DFT results

Crystal; System; Method; Remark; Total germanium spin population [electrons]; Total hydrogen spin population [electrons]; Total oxygen spin population [electrons]; Total yttrium spin population [electrons]
α-quartz GeO₂; interstitial hydrogen next to yttrium substituting for germanium, spin-1/2 center with charge +1 and roughly C1 symmetry; PBEsol on HSE06 geometries; a lower, rearranged state exists; -0.01; 0.00; 1.01; 0.00